Computed values

1. aluminum nitride, Ru incorporated on the Al sublattice (Ru$_{\mathrm{Al}}$), charge 0, spin 1/2, about C1 symmetry, nucleus: Al with 4 N at 1.84 to 1.89 Å, 3.21 Å from the atom with the most spin: DD-PBE0 on HSE06 geometries ²⁷Al C$_Q$ -2.44 MHz, atomic spin population (Voronoi partitioning) 0.016 electrons
2. α-alumina, Y-Ga pair (Y$_{\mathrm{Al}}$–Ga$_{\mathrm{Al}}$), charge +1, spin 1/2, about C1 symmetry, nucleus: Al with 6 O at 1.83 to 1.95 Å, 1.93 Å from the atom with the most spin: HSE06 hybrid DFT ²⁷Al C$_Q$ 3.32 MHz, EFG asymmetry parameter η 0.77, atomic spin population (Voronoi partitioning) -0.004 electrons, local s-channel spin population (PAW-sphere projection) -0.002 electrons, atomic p spin population ρ$_p$ (PAW sphere) -0.003 electrons